We ran DFT (PBEsol) on a sheet of BiSbTe3 (+1.5% biaxial strain in its plane) and found that its EA is 4.63 eV.
When a sheet of Pb2Si2S4TeSe3 is calculated with DFT (PBE) (remark: doubtful), the EA is 4.36 eV.
When a sheet of ordered HfSe0.75S1.25 (under an in-plane biaxial strain of -1.2%) is calculated with RPBE, the EA is 5.06 eV.
When a sheet of GeBi2Te4 (under an in-plane biaxial strain of -0.8%) is calculated with HSE06@PBE (remark: doubtful), the EA is 4.40 eV.
When a sheet of Sc2SeTe2 is calculated with DFT (PBE), the EA is 4.91 eV.
We ran r2SCAN meta-GGA on a sheet of BiSbS3 (remark: doubtful) and found that its EA is 5.15 eV.
We ran WC on a sheet of ZrSSe (-1.5% biaxial strain in its plane) and found that its EA is 5.26 eV.
When a sheet of GST124 (GeSb2Te4) is calculated with SCAN (remark: doubtful), the EA is 4.17 eV.
We ran DFT (PBE) on a sheet of CdSnI4 and found that its EA is 3.92 eV.
We ran PBE0@PBE on a sheet of WMo2S4TeSe (remark: doubtful) and found that its EA is 2.86 eV.
We ran DFT (PBEsol) on a sheet of InTaS2Se2 (remark: doubtful) and found that its EA is 5.28 eV.
When a sheet of As2S3 is calculated with HSE06@PBE, the EA is 3.06 eV.
We ran HSE06@PBE on a sheet of platinum disulfide (PtS2) and found that its EA is 4.41 eV.
When a sheet of In5GaSe6 (under an in-plane biaxial strain of +3%) is calculated with r2SCAN+rVV10, the EA is 4.50 eV.
We ran r2SCAN meta-GGA on a sheet of O3Br and found that its EA is 7.24 eV.
When a sheet of ordered W0.5Mo0.5S2 (in-plane uniaxial ε = +3%, ⊥ shortest lattice translation) is calculated with HSE06 hybrid DFT, the EA is 4.06 eV.
When a sheet of SnO (+2% biaxial strain in its plane) is calculated with DFT (PBE), the EA is 2.46 eV.
When a sheet of antimony oxysulfide (Sb2OS2) (in-plane uniaxial ε = +4.8%, ⊥ shortest lattice translation) is calculated with PBEsol+D3, the EA is 3.41 eV.
We ran AM05 on a sheet of ScSnSbS4 (remark: doubtful) and found that its EA is 4.25 eV.
We ran DFT (PBE) on a sheet of GeCrTe3 and found that its EA is 4.61 eV.
We ran HSE06@PBE on a sheet of Sb2SeTe2 (under an in-plane biaxial strain of +1%) (remark: doubtful) and found that its EA is 4.18 eV.
When a sheet of ZnCdP2S6 is calculated with DFT (PBEsol), the EA is 4.24 eV.
When a sheet of PbSnI4 is calculated with SCAN, the EA is 3.96 eV.
When a sheet of ordered Zr0.5Ti0.5S3 is calculated with DFT (PBE) (remark: doubtful), the EA is 5.10 eV.
When a sheet of W3S5Te (under an in-plane biaxial strain of +0.75%) is calculated with DFT (PBEsol) (remark: doubtful), the EA is 3.46 eV.
When a sheet of tungsten disulfide (WS2) (under an in-plane biaxial strain of -2%) is calculated with HSE06 hybrid DFT, the EA is 3.63 eV.
We ran HSE06 hybrid DFT on a sheet of ordered In0.5Ga0.5S (under an in-plane biaxial strain of -0.5%) (remark: doubtful) and found that its EA is 3.93 eV.
We ran HSE06 hybrid DFT on a sheet of indium monoselenide (InSe) (ε_xx = +4%, other strain components zero, x ∥ shortest lattice vector) and found that its EA is 3.60 eV.
When a sheet of AgBiCl4 (+1% uniaxial strain along a shortest lattice vector) is calculated with DFT (PBEsol), the EA is 4.65 eV.
We ran HSE06 hybrid DFT on a sheet of antimony trisulfide (Sb2S3) and found that its EA is 5.08 eV.
We ran r2SCAN meta-GGA on a sheet of SnPtS4 and found that its EA is 4.98 eV.
When a sheet of WMoS2Se2 is calculated with rev-vdW-DF2, the EA is 4.11 eV.